Calculated properties

LDA gives polar orthorhombic (Pca21) Hf0.5Zr0.5O2 with Er on 6.25% of the cation sites and compensating vacancies on 1.56% of the O sites ((001) film at +2% biaxial strain, one quasi-random Hf15Zr15Er2O63 cell, single domain, axis 1 the long one and 3 along the polarization as counted from fluorite) (remark: not checked against measurements) an elastic stiffness C44 of 82 GPa, an elastic stiffness C55 of 74 GPa and an elastic stiffness C66 of 104 GPa. ωB97X-D3(BJ) predicts that the product complex of the gas-phase ligand exchange Ti(N(CH3)2)3Cp + AlH3 → TiH(N(CH3)2)2Cp + AlH2(N(CH3)2) (singlet) has a titanium–nitrogen distance for the bond that the reaction cleaves of 2.26 Å, a Mayer bond order of the Ti–N bond broken in the reaction of 0.43, an aluminum–hydrogen distance for the bond that the reaction cleaves of 3.95 Å, a Mayer bond order of the Al–H bond broken in the reaction of 0.00, a distance between the Ti and H atoms that become bonded in the reaction of 1.66 Å and a bond order (Mayer) of the Ti–H bond formed on going from reactants to products of 0.90. r2SCAN+rVV10 predicts that CO adsorption on chlorinated monoclinic HfO2(-111) bearing 2.3 μ1-Cl and 6.9 μ2-Cl per nm² (coverage 0.76 per nm², intact) has a Bader charge on the adsorbate (net, positive for electron loss) of 0.00 e and an adsorbate-induced shift of the vacuum level of -0.04 eV. HSE06 on r2SCAN geometries predicts that a Zn atom (bonded to 4 O; 2.91 Å from the defect) at interstitial H (charge -1; as H on metal; nearest metals Ga at 1.6 Å, Ga at 2.6 Å, In at 2.7 Å, Zn at 2.9 Å and Ga at 3.0 Å) in InGaZnO4 with an amorphous structure (remark: such values missed their lab check; a learned potential made the glass; usually not the lowest form at this charge) has a ⁶⁷Zn C_Q of -22.7 MHz. RPBE//rev-vdW-DF2 predicts that the Langmuir–Hinshelwood step cyclo[C(CHCH)CHCHCHCH](a) + O(a) → cyclo[C(CHC)CHCHCHCH](a) + OH(a) over Ru(10-11) (remark: not checked against measurements) has a reaction energy relative to isolated adsorbed species, without coadsorbate interactions of 0.22 eV. r2SCAN+rVV10//PBE0-D3(BJ) predicts that the gas-phase reaction SiCl3N(C(CH3)(NCH3))(CH3) → SiCl3NC(CH3)(NCH3) + CH3 (remark: not checked against measurements) has a reaction enthalpy ΔrH at T = 298 K of 322.8 kJ/mol. ωB97M-V//ωB97X-D3(BJ) predicts that gaseous SiH2(NSi2H6) (name: (disilylamido)dihydridosilicon) has a Si 3p weight in the hole orbital created by vertical ionization of 60 %, a N 2p weight in the hole orbital created by vertical ionization of 15 %, a Si 3s weight in the hole orbital created by vertical ionization of 12 %, a H 1s weight in the hole orbital created by vertical ionization of 11 % and an RMS radius of the vertically ionized orbital of 1.8 Å. transition-state theory on rev-vdW-DF2//r2SCAN+rVV10 predicts that the reaction N-H* + HfCp2Me2 → N-Hf(C5H5)2Me* + CH4 (HfCp2Me2 = bis(cyclopentadienyl)dimethylhafnium) at a full inhibitor layer of acetic acid (bound by AcOH + NH2* → C2H3O2* + NH3; 4.3 per nm²) on NH2/NH-terminated amorphous Si3N4 (4.3 NH2/nm², 4.3 NH/nm²) (1.16 nm² cell, gas at 10 Pa) (remark: not checked against measurements; from a constrained structure, not a true saddle; its edge-sharing tetrahedra may be unusually reactive; one patch of a glass that a learned potential made; the slab has a lower form; with estimated vibrations) has a log10 of the net rate per site in s⁻¹ at 150 °C, for this reaction in the absence of competing ones of -17.9, a log10 of the net rate per site in s⁻¹ at 250 °C, for this reaction in the absence of competing ones of -15.0 and a log10 of the net rate per site in s⁻¹ at 350 °C, for this reaction in the absence of competing ones of -13.1. CCSD(T)//ωB97X-D3(BJ) predicts that the gas-phase dissociative electron attachment e⁻ + B(O)Me → BO + CH3⁻ (remark: not checked against measurements) has a thermodynamic threshold energy at 0 K of 4.77 eV. optB88-vdW//rev-vdW-DF2 predicts that the reaction MoO2(acac)2(g) + 2 SiH4(g) → Mo(s) + 2 Hacac(g) + 2 SiO(g) + 3 H2(g) (Hacac: acetylacetone (enol), acac: acetylacetonate) (remark: this method missed its lab check, putting depositions too far uphill) has a reaction energy (electronic) of 3.27 eV, a Gibbs free energy change at 200 °C for gaseous reactants and products each at 1 bar of 0.48 eV, a Gibbs free energy change at 300 °C for gaseous reactants and products each at 1 bar of -0.08 eV and a Gibbs free energy change at 400 °C for gaseous reactants and products each at 1 bar of -0.64 eV. ωB97M-V//ωB97X-D3(BJ) predicts that the gas-phase dissociative electron attachment e⁻ + InCl3(NHMe2) → InCl3⁻ + HNMe2 (remark: not checked against measurements) has a thermodynamic threshold energy at 0 K of -0.91 eV. r2SCAN+rVV10 gives Ca/Si co-substituted AlN in the layered hexagonal phase, kept flat, with cation-site fractions of 8.33% and 8.33%, respectively (clamped to the wurtzite phase's (0001) plane at 0% biaxial strain, one quasi-random Al40Ca4Si4N48 cell) (remark: not checked against measurements) a film energy relative to the wurtzite-type film of 467.5 meV per formula unit. RPBE//r2SCAN+rVV10 gives the removal of one surface atom as SiH(g) on H adsorbed on clean Si(100)-p(2×2) with tilted dimers, 6.8 atoms/nm² (1.18 nm² cell) (remark: not checked against measurements; an upper bound) a ΔE_rem (minimum over sites found, any ligands supplied by the surface) of 6.03 eV. r2SCAN+rVV10 with HSE06 band edges predicts that interstitial Zn in 2H-WS2 (P63/mmc) (in the growth that favours it most, with chemical potentials relative to the elements of -0.58 eV for Zn) (remark: a lower state may be missing; not checked against measurements) has a defect formation energy of the +2 charge state for EF at the valence band edge of 1.23 eV, a defect formation energy of the +1 charge state for EF at the valence band edge of 1.74 eV, a defect formation energy of the 0 charge state for EF at the valence band edge of 2.61 eV and an energy of defect formation with the Fermi level at the gap centre of 2.53 eV. HSE06 predicts that an interstitial Fe atom (Fe_i) in wurtzite GaN (charge +3, spin 5/2, about C3v symmetry, nucleus: N with 1 Fe at 1.94 Å and 4 Ga at 2.05 to 2.15 Å, 1.94 Å from the atom with the most spin, mean of 3 alike) has an isotropic ¹⁴N hfcc of 5.46 MHz, a nitrogen-14 anisotropic hyperfine parameter (A∥ − a)/2 of -0.26 MHz, a quadrupolar coupling constant CQ for nitrogen-14 of 0.24 MHz, a η of 0.12, a Voronoi spin population of the atom of 0.243 electrons and a s-projected spin magnetization within the atom's PAW sphere of 0.012 electrons. HSE06-D3//r2SCAN+rVV10 predicts that O2 on amorphous Al2O3 with 7.2 OH/nm² (coverage 0.90 per nm², intact) (remark: not checked against measurements; one small patch, and a learned potential made the glass; the surface is metastable, as it has a lower form) has an adsorption energy (negative if bound) of -0.12 eV. PBE0-D3(BJ) predicts that the gas-phase reaction YCl2(NEtMe) → YCl2 + NEtMe (remark: not checked against measurements) has a bond dissociation enthalpy at 298 K of 355.9 kJ/mol and a ΔrS(298 K, 1 bar) of 184 J/(mol K). r2SCAN+rVV10 gives HBr/SiO2(0001) (α-quartz, 0.7 molecules nm⁻² adsorbed on the clean siloxane-bridged surface) (1.44 nm² cell) (remark: a rebuilt layer, which a real surface needn't reach) a Q_Bader (mean) of added Br bound to 1 Si of -0.72 e and a mean bonded Br-Si interatomic distance, added Br attached to 1 Si of 2.172 Å. r2SCAN predicts that GaAs (F-43m) (in shear on (001) along [100], other stresses relaxed) has a shear force per unit deformed area at 35% shear strain of 11.2 GPa. ωB97X-D3(BJ) gives gaseous Zn(OSiH3) (name: (siloxo)zinc) a stockholder (Hirshfeld) charge on Zn of 0.41 e, a Hirshfeld charge on the siloxo ligand of -0.41 e, a spin population (Hirshfeld) of the zinc atom of 0.90 and a Hirshfeld spin population on the siloxo ligand of 0.10. RPBE//rev-vdW-DF2 gives the reaction Mo(N(CH3)2)2* → Mo(N(CH3)2)* + N(CH3)2* on Si-terminated tetragonal MoSi2(112) (remark: this method puts whole depositions too far uphill) a reaction energy relative to isolated adsorbed species, without coadsorbate interactions of 0.02 eV. HSE06 + Boltzmann transport with a constant mean free path gives Y2CoGa8 (P4/mmm) (r2SCAN structure) (remark: the same calculation in r2SCAN missed its lab check; so anisotropic that a polycrystal's value can lie far from the mean) a Hall carrier concentration nH at 295 K (from the magnitude of the mean RH) of 1.97 ×10²² cm⁻³ and a 295 K Hall mobility per nm of MFP of 2.21 cm²/Vs. HSE06 on r2SCAN geometries gives an O atom (bonded to 4 In; 3.87 Å from the defect) at an O vacancy (charge 0; the missing O was bonded to 3 In; nearest metals In at 1.8 Å, In at 1.9 Å, In at 2.7 Å, Zn at 3.0 Å and Zn at 3.3 Å) in amorphous indium zinc oxide with an atomic In:Zn ratio of 1:1 (remark: such values missed their lab check; a learned potential made the glass) a ¹⁷O quadrupole coupling constant (C_Q) of 1.22 MHz. BEEF-vdW on rescaled rev-vdW-DF2 geometries predicts that a single Br-for-Si substitution in the top atomic layer of the Si-terminated (112) facet of tetragonal-phase WSi2 (Br relaxes off the site) (remark: the same calculation in rev-vdW-DF2 missed its lab check on pure metals) has an incorporation energy of Br in place of Si (Br supplied by gaseous HBr minus ½ H2, displaced atom going to crystalline Si) of -0.59 eV and a solute segregation energy (zero at the corresponding site 4.4 Å deep, negative where this site is more stable) of -5.01 eV. HSE06 gives wurtzite AlN with Mg on 12.5% of the cation sites and compensating vacancies on 4.17% of the N sites (stress-free, one quasi-random Al42Mg6N46 cell) a longitudinal acoustic velocity along c (open circuit) of 10.35 km/s. r2SCAN+rVV10 gives an MFM capacitor of tetragonal (P4mm) KNbO3 (001) with its Ir-terminated IrAl(001) top and bottom electrodes shorted (17 cation planes thick, ending in NbO2, CsCl-type IrAl strained to fit the film, abrupt single-domain model, planes counted from the interface that the polarization points away from) (remark: not checked against measurements; the electrode is strained by up to 6.1%) a local density of states at the Fermi energy in cation plane 1 of 0.31 per eV per cation, a local density of states at the Fermi energy in cation plane 2 of 0.0042 per eV per cation, a local density of states at the Fermi energy in cation plane 3 of 0.026 per eV per cation, a local density of states at the Fermi energy in cation plane 4 of 0.00048 per eV per cation, a local density of states at the Fermi energy in cation plane 5 of 0.0052 per eV per cation and a local density of states at the Fermi energy in cation plane 6 of 0.00013 per eV per cation. rev-vdW-DF2 predicts that the reaction Co(tmeda)Cl2* + SiH3* → Co(tmeda)Cl* + SiH3Cl* on Co/Si-terminated CoSi(100) (tmeda: tetramethylethylenediamine) (remark: this method puts whole depositions too far uphill) has a reaction energy relative to isolated adsorbed species, without coadsorbate interactions of 0.28 eV. r2SCAN+rVV10 gives one CO2 molecule in amorphous SiO2 with one OH group per six Si atoms (Si36O75H6 model) (at one cell's bottleneck, in a ring of 9 Si and 9 O atoms, centred 1.22 Å from the nearest atom of the undisturbed glass, closest contact C to O 2.44 Å, at the transition state) (remark: the glass is a bond-switching model; a lower path may be missing) a 7th highest harmonic frequency of the guest (host atoms fixed) of 180 1/cm and a 8th highest harmonic frequency of the guest (host atoms fixed) of 160 1/cm. LAK on r2SCAN geometries predicts that an O atom (bonded to 3 In; 3.94 Å from the defect) at an O vacancy holding one H (charge -1; as H on metal; the missing O was bonded to 3 In; nearest metals In at 2.0 Å, In at 2.0 Å, In at 2.2 Å, In at 3.3 Å and In at 3.8 Å) in amorphous indium zinc oxide with an atomic In:Zn ratio of 2:1 (remark: such values missed their lab check; a learned potential made the glass; the structure isn't a minimum in HSE06; it may ionize in a larger cell; metals trap two of the electrons, and in HSE06 such forms are almost never as stable as charge +1; includes a lasting rearrangement of the glass) has a ¹⁷O quadrupole coupling constant (C_Q) of 4.09 MHz. rev-vdW-DF2//r2SCAN+rVV10 gives EtSH adsorbed on fluorinated bixbyite Y2O3(111), with 3.1 bridging F per nm² (coverage 0.52 per nm², reacted: split into C2H5S (on Y) and H (on O), 1 S-H bond opened) (remark: not checked against measurements; other products may be lower) a reactive adsorption energy relative to the gas-phase molecule (negative = exothermic) of -1.67 eV. PBEsol (partly with r2SCAN force constants) + T-matrix and Boltzmann transport predicts that interstitial Cr in zinc-blende BP (F-43m) (neutral, 1e20 defects/cm³) (remark: the same calculation in r2SCAN missed its lab check; from a small supercell, whose images affect the defect strongly) has a lattice thermal conductivity at room temperature with defect scattering from force-constant changes only (defect mass neglected) of 246 W m-1 K-1. rev-vdW-DF2 predicts that the transition state for C diffusion into Rh(110) (1.6 C atoms/nm², between its most stable site on the surface and that up to 2.15 Å deep) has a maximum host-atom displacement of 0.79 Å and a host-lattice distortion energy E_dist of 1.18 eV.